Simulation summary

Crystal & Space group & Case & Method & Remark & Result \\
\hline
Bi$_2$NiO$_6$ & No. 136 & - & Boltzmann equation in r2SCAN & without scattering by electrons or spins & ratio of κ$_L$ in the most conductive direction to that in the least conductive at 300 K (Boltzmann transport, r²SCAN) 1.03; lattice thermal conductivity along the least conductive direction at 300 K (r2SCAN) 9.68 W/mK; average lattice thermal conductivity at 300 K from the Boltzmann transport equation with r2SCAN 9.79 W/mK \\
KCuO & I4/mmm & (110) surface & r²SCAN & - & ionization potential (IP) 2.74 eV \\
Sc6RhTe2 & P-62m & - & r2SCAN, for the best-conducting or the mean polarisation & above a zero of ε1 at 0.94 eV that is too damped to count & lowest plasmon excitation energy (polarization-averaged or polarized along the best-conducting direction) 15.18 eV \\
Ba$_3$N$_2$O$_{12}$Si$_6$ & No. 147 & - & HSE & - & ΔH$_f$ -2.80 eV atom⁻¹ \\
Ag2CdSiTeSe3 & Cm & (010) surface & r2SCAN+rVV10 & - & γ$_{surf}$ 0.51 J/m² \\
HoAlO3 & Pm-3m & (211) surface & r²SCAN & perhaps lowered by a distortion & γ$_{surf}$ 1.39 J/m² \\
MgNd$_5$ & No. 155 & - & r2SCAN+rVV10 & - & ΔH$_f$ -0.02 eV atom⁻¹ \\
M'-YTaO4 & P2/c & - & r2SCAN with the gap of HSE06, with independent particles & - & k$_{film}$(193 nm) 0.24; Re(ñ) of the film at 193 nm 2.89 \\